Simulation summary

PET-MAD-S 1.6 (machine-learned potential) run on Zr6AgIn (Pm-3) finished: E_f = -0.14 eV atom⁻¹
PET-OMat-S (machine-learned potential) run on Ga2Al3As4N (R3m) finished: E_f = -0.35 eV atom⁻¹
HSE06 run on Ba2Sr2Mg4Si3Ge (I4mm) finished: E_f = -0.48 eV atom⁻¹
LDA run on SrCaO2 (I41/amd) (remark: doubtful: it includes the strain energy of another functional's geometry) finished: E_f = -3.22 eV atom⁻¹
LDA run on SrTaO3 (P4/mbm) finished: E_f = -3.25 eV atom⁻¹
WC run on In6As5Sb (P-4m2) (remark: doubtful: it includes the strain energy of another functional's geometry) finished: E_f = -0.16 eV atom⁻¹
r²SCAN+D3(BJ)-ATM run on ScNbO4 (I41/a) (remark: doubtful: it includes the strain energy of another functional's geometry) finished: E_f = -3.36 eV atom⁻¹
rVV10 run on PbGe2SeTe2 (P3m1) finished: E_f = -0.25 eV atom⁻¹
HSE06 run on CaIrGaMg (R3m) (remark: doubtful: it includes the strain energy of another functional's geometry) finished: E_f = -0.38 eV atom⁻¹
SG4 run on RbAlS2 (Ama2) finished: E_f = -1.22 eV atom⁻¹
HSE06 run on Lu4Se3S3 (Pmc21) finished: E_f = -2.08 eV atom⁻¹
PBEsol run on MgInAlO4 (R3m) finished: E_f = -2.46 eV atom⁻¹